With RPBE, we obtain for Ag2Ca [No. 74] (remark: not checked against measurements) a squared Drude plasma frequency (ħω_p)² along a of 32.1 eV², a (ħω_p,b)² of 20.6 eV² and a (ħω_p,c)² of 24.6 eV². With HSE06-D3(BJ) on r2SCAN+rVV10 geometries, we obtain for one O2 molecule on free-standing monolayer h-BN with a four-atom pore (one N and its three nearest neighbours) whose 6 edge atoms are each terminated by one H (at the top of the permeation barrier) a total spin magnetic moment of 2 μB and a calculated E_g at Γ (74-atom periodic sheet) of 1.68 eV. With HSE06 on r2SCAN+rVV10 geometries, we obtain for Mg-Ge co-doped h-BN-like GaN (8.33% Mg, 8.33% Ge of cation sites), constrained to be planar (zero external stress, random alloy modelled by one Ga40Mg4Ge4N48 SQS) (remark: not checked against measurements) an energy relative to the wurtzite-type (B4) structure of 437.8 meV per formula unit. Calculations on the gas-phase dissociative ionization TiCl3(hfac) + e⁻ → TiCl3 + hfac⁺ (rearranged) + 2 e⁻ (hfac: hexafluoroacetylacetonato) with r2SCAN-D4//ωB97X-D3(BJ) (remark: not checked against measurements) yield a reaction threshold energy from thermochemistry at 0 K of 14.09 eV. Calculations on an O atom (bonded to 2 Ga and 1 Zn; to 2 Ga and 2 Zn without the defect; 2.98 Å from the defect) at interstitial H (charge -1; as H on metal; nearest metals Zn at 1.6 Å, Zn at 1.8 Å, Zn at 2.9 Å, In at 3.3 Å and Ga at 3.5 Å) in amorphous InGaZnO_x (In/Ga/Zn molar ratio 1/2/1) with r2SCAN (remark: such values missed their lab check; a learned potential made the glass; usually not the lowest form at this charge; includes a lasting rearrangement of the glass) yield a NQCC C_Q for ¹⁷O of 5.01 MHz and a η_Q of 0.06. Calculations on the dissociation of adsorbed Si2H6 to adsorbed SiH3SiH2 and H on Ru(0001) with 2.5 preadsorbed acetylacetonate ligands per nm² (1.59 nm² cell, acac: acetylacetonate) with harmonic transition-state theory on optB88-vdW//rev-vdW-DF2 (remark: the same calculation in rev-vdW-DF2 missed its lab check on clean surfaces' barriers; an adsorbate has partly split; an adsorbed state may be short-lived; it may split as it lands) yield a log₁₀ of the forward rate constant k_f (s⁻¹) at 200 °C of 13.0, a log₁₀ of the forward rate constant k_f (s⁻¹) at 300 °C of 13.1 and a log₁₀ of the forward rate constant k_f (s⁻¹) at 400 °C of 13.1. With r2SCAN, we obtain for scandium trialuminide (Al3Sc) [No. 221] (L12, [100] uniaxial compression, all other stresses zero) a true stress in compression at 0.8% strain of 1.56 GPa, a true stress in compression at 2% strain of 3.94 GPa, a true stress in compression at 4% strain of 7.87 GPa, a true stress in compression at 6% strain of 11.6 GPa, a true stress in compression at 8% strain of 15.1 GPa and a true stress in compression at 10% strain of 18.1 GPa. With ωB97M-V//ωB97X-D3(BJ), we obtain for gaseous P(SMe)3 (name: tris(methanethiolato)phosphine) (remark: not checked against measurements) a VIE of 8.34 eV, a first adiabatic ionization energy of 7.80 eV, an adiabatic electron affinity (EA_a) of 0.11 eV and a VDE of the anion of 1.64 eV.